First-principles data

gaseous NbCp(CO)4, 10 Pa in 100 Pa of N2 by unimolecular rate theory on r2SCAN-D4//PBE0-D3(BJ) (remark: the same calculation in ωB97M-V missed its lab check on main-group rates; the fastest channel needs a change of spin, so may be far slower; a ground state's spin is unsure) -> log10 of an upper bound on the total one-step unimolecular decomposition rate in s⁻¹ (100 °C) -10.5, log10 of an upper bound on the total one-step unimolecular decomposition rate in s⁻¹ (200 °C) -4.2, log10 of an upper bound on the total one-step unimolecular decomposition rate in s⁻¹ (300 °C) -0.1, log10 of an upper bound on the total one-step unimolecular decomposition rate in s⁻¹ (400 °C) 2.7, temperature at which an upper bound on the total one-step unimolecular decomposition rate reaches 0.01 s⁻¹ 250 °C